DFT results

Mg2Zn4S5N (Cm) (middle pair) was studied in BEEF-vdW (remark: doubtful: it includes the strain energy of another functional's geometry), where its E_int of the pair (< 0 for attraction) equals -0.182 eV.
Within DFT-HSE06, Ba2Sr4Te5S (P-1) is found to have a crystal density of 4.734 g cm⁻³, a ⟨d_NN⟩ of 3.249 Å, a lattice constant a of 8.219 Å, a lattice parameter b of 8.219 Å, a unit-cell edge length c of 8.238 Å and an average distance from S to its 6 nearest neighbors of 3.216 Å.
Within DFT-HSE06, Li at the Ga position (LiGa) in Mg6ZnGa intermetallic (I4/mmm) (1 of 5 replaced) is found to have a D(E) averaged from about 0.4 eV below to about 0.4 eV above E_F of 0.333 states/eV per atom.
The (110) face of tin mercury selenide (SnHg3Se4) (Pmn21) (film 11.4 angstroms in thickness) was studied in rev-vdW-DF2 (remark: doubtful: it includes the strain energy of another functional's geometry), where its γ_surf equals 0.19 J m⁻².
Within PBEsol+DMFT, V4SbSe8 (F-43m) is found to have a largest lasting magnetic moment of any d shell in the paramagnetic regime of 1.662 μ_B and a maximum equal-time d-shell moment of 2.352 μ_B.
W at the Zr position (WZr) (site 1 of 2) in ScHfZr6 intermetallic (P-6m2) (1 of 18 replaced) was studied in DFT-HSE06, where its substitution energy E_sub equals 1.56 eV.
Within BEEF-vdW, the (10-10) face of Co5Ni intermetallic (P-62m) (film 3.7 angstroms in thickness) is found to have a D(E) averaged from about 0.2 eV below to about 0.2 eV above E_F of 1.495 states/eV per atom, a spin polarization near E_F of -80.29 % and a largest on-site spin moment of 1.910 μ_B.
titanium cobalt iridium arsenide (Ti4Co3IrAs4) (P-43m) was studied in DFT-PBEsol (remark: doubtful), where its m_h* (harmonic average over directions) equals 0.651 m_e.
LaRhGeO (P4/nmm) was studied in DFT-r2SCAN, where its V/N equals 18.5 Å³ per atom.
The (10-10) face of Sc3RhCu2 intermetallic (P-3m1) (film 7.8 angstroms in thickness) was studied in DFT-PBEsol, where its D(E) averaged from about 0.2 eV below to about 0.2 eV above E_F equals 0.853 states/eV per atom.
rubidium strontium tin selenide (Rb2SrSn2Se4) (C2/m) was studied in HSE12s, where its theoretical band gap equals 1.11 eV.
Within DFT-r2SCAN, Sn at the In position (SnIn) in Zr5InPb3 intermetallic (P63/mcm) (1 of 4 replaced) is found to have a D(E) averaged from about 0.4 eV below to about 0.4 eV above E_F of 0.612 states/eV per atom.
Within MACE-MPA-0 (machine-learned potential), Mg5Bi intermetallic (R32) is found to have a ΔH_f of -0.03 eV per atom.
Within DFT-r2SCAN, the (100) face of hafnium tantalum vanadium carbide (Hf2Ta3VC6) (C2/m) (film 14.1 angstroms in thickness) is found to have a D(E) averaged from about 0.2 eV below to about 0.2 eV above E_F of 0.352 states/eV per atom.
Within PET-OMAD-S (machine-learned potential), the (100) face of yttrium scandium nitride (YSc2N3) (P4/nmm) (film 9.8 angstroms in thickness) is found to have a γ_surf of 2.36 J m⁻².
potassium dichloroiodate (P63/mmc) was studied in SevenNet-0 (machine-learned potential) (remark: doubtful: it relaxed to a cell whose proportions differ from the given one's by over 8%; without LO-TO splitting), where its highest-frequency Γ mode without LO–TO splitting equals 281 1/cm.
Within DFT-HSE06, a neutral Cu vacancy (4-fold site) in Ca3Cu3Zn8 (C2/m) (28-atom cell) is found to have a D(E) averaged from about 0.4 eV below to about 0.4 eV above E_F of 0.331 states/eV per atom.
thallium mercury niobium sulfide (Tl5HgNb2S8) (C2) (intermediate defect pair) was studied in r²SCANh, where its theoretical largest energy gap near the Fermi level equals 2.055 eV and its theoretical occupied-unoccupied gap equals 2.055 eV.
Within optB86b-vdW, the (110) face of La3Pd intermetallic (Cmcm) (film 11.0 angstroms in thickness) (remark: doubtful: it includes the strain energy of another functional's geometry) is found to have a γ_surf of 1.13 J m⁻².
Within DFT-r2SCAN, Cs8SeCl5Br2 (Imma) (intermediate defect pair) is found to have a net spin magnetic moment per cell of 2 μ_B, a largest on-site spin moment of 0.863 μ_B and an E_int of the pair (< 0 for attraction) of 0.014 eV.
Within DFT-HSE06, a thin (001)-oriented layer of titanium niobium germanide (Ti2NbGe6) (~14 Å slab cut parallel to {0001} of the hexagonal parent structure, with Zr occupying the outermost Ti sites) is found to have an electron work function of 3.52 eV.
The (11-20) face of rubidium potassium copper antimonide (RbK4CuSb2) (R-3m) (film 11.8 angstroms in thickness) was studied in HSEsol, where its electron affinity χ equals 1.93 eV.
A neutral Se-on-S antisite defect (SeS) (site 2 of 2) in Pb7S3Se4 (C2/m) (supercell size: 28 atoms, reference: pure elements) was studied in DFT (LDA), where its E_form equals 0.19 eV.
Within MACE-MPA-0 (machine-learned potential), a neutral vacant Pt site (VPt) in Fe3PtNi4 intermetallic (I4/mmm) (supercell size: 32 atoms, reference: pure elements) is found to have an E_form of 2.36 eV.